According to r2SCAN meta-GGA, β-KSiH₃ has a shear modulus G of 10 GPa and a tensile modulus of 23 GPa.
At the r2SCAN meta-GGA level, Mo3AlC (space group Cmcm) shows a formation energy per atom of -0.11 eV atom⁻¹.
At the r2SCAN meta-GGA level, CdAl₂O₄ (space group Pnma, #62) shows a magnetization M of 0.00 μB/atom.
At the isotropic Eliashberg theory in r²SCAN level, ZrNbCN (space group P4/mmm, #123) (spin-orbit: if heavy) shows an isotropic Eliashberg T_c of 12.7 K.
At the r2SCAN meta-GGA level, HBO₂(001) (space group P2₁/c, #14) shows a surface energy of 0.28 J m⁻².
At the r²SCAN+rVV10 level, GeS2F12 (space group Pnnm) shows a formation energy per atom of -2.10 eV atom⁻¹.
At the at 0 K, r²SCAN level, NdLuF6 (space group Pmc21) shows a largest clamped electro-optic coefficient of 1.23 pm/V, a clamped n³r along the optimal direction of 5.2 pm/V and a maximum clamped n³r/ε (ε along the applied field) of 0.38 pm/V.
At the r2SCAN meta-GGA level, Ba₂NbO₄ (space group I4/mmm, #139) shows a maximum on-site magnetic moment of 0.26 μ_B, a μ_0M of 0.00 T, an absolute value of the spin polarization at E_F of 0.00 % and a ferromagnetic stabilization energy relative to the lowest competing magnetic order of -10 meV per magnetic atom.